Calculated properties

Compound, Symmetry, Case, Method, Remark, Result, measured
AsTe, No. 63, -, rev-vdW-DF2, -, density of states within about 0.2 eV of the Fermi level 0.482 states/eV per atom, -
dicalcium manganate (Ca2MnO4), No. 139, -, LDA, not the ground state, density of states within about 0.2 eV of the Fermi level 0.261 states/eV per atom; spin polarisation near the Fermi level 91.19 %; largest spin moment on one atom 2.488 μB, "ordered moment = 2 μB (tetragonal, for Mn, 4.2 K)"
LuAu2, P6/mmm, -, r2SCAN+D4, -, density of states within about 0.2 eV of the Fermi level 0.577 states/eV per atom; mean Fermi velocity 6.142 10⁵ m/s, -
FeNi5, No. 123, "(001) plane strained biaxially by +3%, remaining dimensions unchanged", EV93, -, density of states within about 0.2 eV of the Fermi level 1.235 states/eV per atom; spin polarisation near the Fermi level -73.32 %; largest spin moment on one atom 2.755 μB, -